Simulation summary

Within Boltzmann equation in PBEsol, NaTa(BO3)2 (space group R-3) (temperature: 300) is found to have a mean κ_L at 300 K (BTE, PBEsol) of 5.16 W/mK, a lowest directional κ_L at 300 K from the PBEsol phonon Boltzmann transport equation of 1.66 W/mK, a ratio of highest to lowest directional lattice thermal conductivity at 300 K from the Boltzmann transport equation with PBEsol of 4.16, a phonon ⟨Γ/ω⟩ at 300 K (PBEsol, BTE) of 2.7 % and a relative contribution of phonon coherences to the lattice thermal conductivity at 300 K (BTE, PBEsol) of 5 %. Sm2OSeF2 (space group #176) (temperature: 300) was studied in Boltzmann equation in PBEsol, where its mean κ_L at 300 K (BTE, PBEsol) equals 3.32 W/mK, its lowest directional κ_L at 300 K from the PBEsol phonon Boltzmann transport equation equals 1.99 W/mK, its ratio of highest to lowest directional lattice thermal conductivity at 300 K from the Boltzmann transport equation with PBEsol equals 3.01, its phonon ⟨Γ/ω⟩ at 300 K (PBEsol, BTE) equals 1.7 % and its relative contribution of phonon coherences to the lattice thermal conductivity at 300 K (BTE, PBEsol) equals 10 %. Within Boltzmann equation in PBEsol, huntite-type yttrium aluminium borate (temperature: 300) is found to have a mean κ_L at 300 K (BTE, PBEsol) of 9.00 W/mK, a lowest directional κ_L at 300 K from the PBEsol phonon Boltzmann transport equation of 8.57 W/mK, a ratio of highest to lowest directional lattice thermal conductivity at 300 K from the Boltzmann transport equation with PBEsol of 1.15, a phonon ⟨Γ/ω⟩ at 300 K (PBEsol, BTE) of 1.1 % and a relative contribution of phonon coherences to the lattice thermal conductivity at 300 K (BTE, PBEsol) of 7 %. In experiments on it, the thermal conductivity is 11.891 W/(m K) (single crystal, along a). Li2Tm3PS4 (space group #160) (temperature: 300) was studied in Boltzmann equation in PBEsol, where its mean κ_L at 300 K (BTE, PBEsol) equals 5.93 W/mK, its phonon ⟨Γ/ω⟩ at 300 K (PBEsol, BTE) equals 1.9 % and its relative contribution of phonon coherences to the lattice thermal conductivity at 300 K (BTE, PBEsol) equals 2 %. strontium disulfide (SrS2) (space group #140) was studied in Boltzmann equation in PBEsol, where its mean κ_L at 300 K (BTE, PBEsol) equals 4.07 W/mK. Within Boltzmann equation in PBEsol, O3-NaRhO2 (temperature: 300) is found to have a mean κ_L at 300 K (BTE, PBEsol) of 34.89 W/mK. Within Boltzmann equation in PBEsol, bismuth orthotantalate (BiTaO4) (space group #2) (temperature: 300) is found to have a mean κ_L at 300 K (BTE, PBEsol) of 2.20 W/mK, a lowest directional κ_L at 300 K from the PBEsol phonon Boltzmann transport equation of 1.81 W/mK, a ratio of highest to lowest directional lattice thermal conductivity at 300 K from the Boltzmann transport equation with PBEsol of 1.44, a phonon ⟨Γ/ω⟩ at 300 K (PBEsol, BTE) of 4.2 % and a relative contribution of phonon coherences to the lattice thermal conductivity at 300 K (BTE, PBEsol) of 30 %. Within Boltzmann equation in PBEsol, Al2UO6 (space group #162) (temperature: 300) is found to have a mean κ_L at 300 K (BTE, PBEsol) of 20.82 W/mK. Within Boltzmann equation in PBEsol, BiRhS (space group #29) (temperature: 300) is found to have a mean κ_L at 300 K (BTE, PBEsol) of 16.58 W/mK. cubic zirconium oxide sulfide was studied in Boltzmann equation in PBEsol, where its mean κ_L at 300 K (BTE, PBEsol) equals 8.58 W/mK. NaIrS2 (space group #166) (temperature: 300) was studied in Boltzmann equation in PBEsol, where its mean κ_L at 300 K (BTE, PBEsol) equals 10.45 W/mK, its lowest directional κ_L at 300 K from the PBEsol phonon Boltzmann transport equation equals 1.76 W/mK, its ratio of highest to lowest directional lattice thermal conductivity at 300 K from the Boltzmann transport equation with PBEsol equals 8.42, its phonon ⟨Γ/ω⟩ at 300 K (PBEsol, BTE) equals 2.0 % and its relative contribution of phonon coherences to the lattice thermal conductivity at 300 K (BTE, PBEsol) equals 1 %. Within Boltzmann equation in PBEsol, Th2COCl2 (space group #115) (temperature: 300) is found to have a mean κ_L at 300 K (BTE, PBEsol) of 4.25 W/mK.